Computed values

Compound & Symmetry & Method & Result \\
\hline
KTlIn2I4 & P2/m & r2SCAN+rVV10 & main component V_zz of the EFG tensor at K -0.058 ×10²¹ V/m²; potassium electric field gradient (EFG) asymmetry parameter 0.26; unsigned quadrupole coupling constant (QCC) of K 0.084 MHz; K NQR frequency ν_NQR (highest line) 0.043 MHz; main component V_zz of the EFG tensor at Tl 0.24 ×10²¹ V/m²; thallium electric field gradient (EFG) asymmetry parameter 0.98 \\
NiAu4Zn2 & I4/mmm & DFT (r2SCAN) & main component V_zz of the EFG tensor at Ni -0.74 ×10²¹ V/m²; nickel electric field gradient (EFG) asymmetry parameter 0.00; unsigned quadrupole coupling constant (QCC) of Ni 2.92 MHz; Ni NQR frequency ν_NQR (highest line) 1.46 MHz; main component V_zz of the EFG tensor at Zn 4.34 ×10²¹ V/m²; zinc electric field gradient (EFG) asymmetry parameter 0.42 \\
NbRuAs & P-62m & DFT (r2SCAN) & main component V_zz of the EFG tensor at Nb -5.97 ×10²¹ V/m²; niobium electric field gradient (EFG) asymmetry parameter 0.28; unsigned quadrupole coupling constant (QCC) of Nb 46.2 MHz; Nb NQR frequency ν_NQR (highest line) 7.65 MHz; main component V_zz of the EFG tensor at Ru 3.86 ×10²¹ V/m²; ruthenium electric field gradient (EFG) asymmetry parameter 0.10 \\
Ti2NiPd9 & P4/mmm & DFT (r2SCAN) & main component V_zz of the EFG tensor at Ti -0.22 ×10²¹ V/m²; titanium electric field gradient (EFG) asymmetry parameter 0.08; unsigned quadrupole coupling constant (QCC) of Ti 1.34 MHz; Ti NQR frequency ν_NQR (highest line) 0.286 MHz; main component V_zz of the EFG tensor at Ni 2.36 ×10²¹ V/m²; nickel electric field gradient (EFG) asymmetry parameter 0.77 \\
Ni2TiGe & P63/mmc & DFT (r2SCAN) & main component V_zz of the EFG tensor at Ni -1.32 ×10²¹ V/m²; nickel electric field gradient (EFG) asymmetry parameter 0.00; unsigned quadrupole coupling constant (QCC) of Ni 5.16 MHz; Ni NQR frequency ν_NQR (highest line) 2.58 MHz; main component V_zz of the EFG tensor at Ti -2.88 ×10²¹ V/m²; titanium electric field gradient (EFG) asymmetry parameter 0.00 \\
K3U3GeS8 & R-3m & r2SCAN+rVV10 & main component V_zz of the EFG tensor at K -1.63 ×10²¹ V/m²; potassium electric field gradient (EFG) asymmetry parameter 0.51; unsigned quadrupole coupling constant (QCC) of K 2.38 MHz; K NQR frequency ν_NQR (highest line) 1.24 MHz; main component V_zz of the EFG tensor at Ge -1.92 ×10²¹ V/m²; germanium electric field gradient (EFG) asymmetry parameter 0.00 \\
Ga4SiSe7 & Pc & r2SCAN+rVV10 & main component V_zz of the EFG tensor at Si -4.01 ×10²¹ V/m²; silicon electric field gradient (EFG) asymmetry parameter 0.30 \\
Zr3Ru3Ge2B & P-62m & DFT (r2SCAN) & main component V_zz of the EFG tensor at B -0.21 ×10²¹ V/m²; boron electric field gradient (EFG) asymmetry parameter 0.00; unsigned quadrupole coupling constant (QCC) of B 0.208 MHz; B NQR frequency ν_NQR (highest line) 0.104 MHz \\